Computed values

Within DFT-PBEsol, the (112̄0) face of trigonal CsScCdCl₆ in #149 (13.3 Å thick film) is found to have an ionisation energy of 7.27 eV.
monoclinic Sr₂N₂F in #15 was studied in DFT (r2SCAN), where its smallest interatomic separation equals 1.325 Å.
The (010) face of orthorhombic Tl₂HgSe₂ in #55 (11.4 Å thick film) was studied in DFT-PBEsol, where its ionisation energy equals 5.12 eV.
Within DFT (LDA), aluminum-site indium in monoclinic Ca₃Al₂Si₂ in #12 (1 in every 10 substituted) (remark: doubtful: it includes the strain energy of another functional's geometry) is found to have a substitutional energy of 0.04 eV.
Within DFT-PBEsol, a neutral H interstitial in Mg14ZnGa in P-6m2 (48-atom cell, from the pure elements) is found to have a formation energy of 0.11 eV.
Within HISS, a freestanding sheet of triclinic ordered ReS₀.₅SeTe₀.₅ in #2 (1 monolayer) is found to have an ionisation energy of 5.80 eV.
hexagonal ZrFeSb in #186 was studied in DFT-PBEsol, where its enthalpy of formation equals -0.48 eV per atom.
Within r2SCAN+SOC, Ga substituting for Sn (6-fold site) in YV6Sn6 in P6/mmm (1 in 18) is found to have a substitutional energy of -0.14 eV.
Within hybrid DFT (HSE06), gallium-site aluminum (site 3 of 4) in tetragonal Mg₂ZnGa₉ in #123 (1 in every 18 substituted) is found to have a D(E) averaged from about 0.4 eV below to about 0.4 eV above E_F of 0.297 states/eV per atom.
tetragonal FeAuZn in #129 was studied in PBEsol+DMFT, where its largest local d moment surviving at long times in the paramagnet equals 1.799 μ_B, its largest instantaneous d-electron local moment equals 2.339 μ_B and its quasiparticle mass enhancement equals 4.571.
Within optB88-vdW, monoclinic ordered Hf₀.₈Ti₀.₂S₀.₂Se₁.₈ in #8 (remark: doubtful: the gap is so narrow that the bands may be inverted) is found to have a reciprocal of the direction-averaged inverse hole effective mass of 0.237 m0.
Gallium-site cobalt in rhombohedral IGZO in #160 (1 in every 4 substituted) was studied in PBEsol+U, where its M_tot per cell equals 2 μ_B and its maximum local spin moment equals 1.966 μ_B.
Within r2SCAN+rVV10, aluminum-site manganese (site 2 of 2) in D022 vanadium trialuminide in #139 (1 in every 27 substituted) is found to have a substitutional energy of 0.48 eV.
A neutral Te vacancy (site 3 of 4) in Sn3Ge3Se2Te4 in P1 (24-atom cell) was studied in r2SCAN0 (remark: doubtful: the k-mesh, or the interpolation on it, may be too coarse), where its theoretical largest gap near E_F equals 0.975 eV and its theoretical HOMO-LUMO energy gap ΔE_HL equals 0.975 eV.
Within mBEEF, cubic Ca₃PBr₃ in #221 is found to have a cell volume per atom of 29.7 Å³ per atom.
Within DFT (LDA), the (110) face of tetragonal MgSc₃Fe₂ in #123 (11.0 Å thick film) (remark: doubtful: the result may owe much to the strain of another method's geometry) is found to have a total magnetic moment per atom of 0.43 Bohr magnetons per atom.
Within DFT-PBEsol, nitrogen-site oxygen in orthorhombic ordered In₀.₅Ga₁.₅NAs in #35 (1 in every 8 substituted) is found to have a substitutional energy of -2.60 eV.
Within DFT (r2SCAN), selenium-site sulfur (next to 1 In and 2 Sb) in monoclinic Ba₂InSbSe₅ in #4 (1 in every 20 substituted) (remark: doubtful: the cells may differ in a second way, such as a distortion that only some of them made, so their differences needn't come from the stated change) is found to have a cell length a of 4.388 Å, a b-axis lattice constant of 13.18 Å, a c lattice constant of 9.842 Å, a doped-site bond distance d_avg, averaged over the 3 nearest neighbours of 2.816 Å and a relative change in mean atomic volume of 0.668 %.
Neutral boron at an interstitial site in Z-phase NbCrN (supercell size: 24 atoms) was studied in rSCAN, where its D(E) averaged from about 0.4 eV below to about 0.4 eV above E_F equals 0.374 states/eV per atom.
cubic Rb₂OsF₆ in #225 was studied in DFT-PBEsol, where its C44 equals 6.03 GPa, its maximum local spin moment equals 1.137 μ_B, its Poisson's ratio (Voigt–Reuss–Hill average) equals 0.401, its polycrystalline P-wave velocity equals 2.064 km/s, its v_t (polycrystal) equals 0.838 km/s and its θ_D from elastic constants equals 108.2 K.
The (010) surface of PdNi3 in C2/m (6.4 Å film) was studied in DFT-PBEsol, where its mean nearest-neighbour distance equals 2.408 Å, its slab thickness between the outermost nuclei equals 5.254 Å and its smallest interatomic separation equals 2.360 Å.
Zr2Zn3 in Cmcm was studied in vdW-DF3-opt2 (remark: doubtful: it includes the strain energy of another functional's geometry), where its enthalpy of formation equals -0.28 eV per atom.
Within optB88-vdW, aluminum-site lead in D0c Pt₃Al (1 in every 8 substituted) is found to have a D(E) averaged from about 0.4 eV below to about 0.4 eV above E_F of 0.524 states/eV per atom.
Within DFT (r2SCAN), the (101̄1) face of rhombohedral Au₄Zn in #166 (10.0 Å thick film) is found to have a mean nearest-neighbour distance of 2.684 Å, a slab thickness between the outermost nuclei of 8.990 Å and a smallest interatomic separation of 2.562 Å.
The (001) face of orthorhombic Zr₃NbN₃ in #63 (4.6 Å thick film) was studied in DFT (r2SCAN), where its specific surface energy equals 1.68 J/m^2.
Within DFT (LDA), the (110) face of tetragonal Pt₄PdZn₅ in #123 (6.0 Å thick film) is found to have an electron work function of 5.11 eV.
Within hybrid DFT (HSE06), Ir3TeS in R3 is found to have a D(E) averaged from about 0.4 eV below to about 0.4 eV above E_F of 0.468 states/eV per atom.
Within hybrid DFT (HSE06), a neutral Y-on-Sc antisite in Y2ScGaN4 in C2/m (32-atom cell) is found to have a theoretical largest gap near E_F of 1.609 eV and a theoretical HOMO-LUMO energy gap ΔE_HL of 1.609 eV.
Within DFT-PBEsol, hafnium-site sodium in monoclinic Hf₂TiInC in #10 (1 in every 12 substituted) (remark: doubtful: it relaxed to a cell whose proportions differ from the given one's by over 8%) is found to have a D(E) averaged from about 0.4 eV below to about 0.4 eV above E_F of 0.604 states/eV per atom.
hexagonal WRh₃ in #194 was studied in DFT-PBEsol, where its D(E) averaged from about 0.4 eV below to about 0.4 eV above E_F equals 0.698 states/eV per atom.
A neutral zirconium vacancy (site 2 of 3) in triclinic ordered Hf₀.₃₇₅Zr₀.₆₂₅N in #2 (32-atom cell, chemical potentials of the pure elements) was studied in r2SCAN+SOC (remark: doubtful: it includes the strain energy of another functional's geometry), where its formation energy equals 2.45 eV.
tetragonal Cs₃Au₂Br in #123 was studied in DFT-PBEsol, where its theoretical E_g^dir equals 2.083 eV.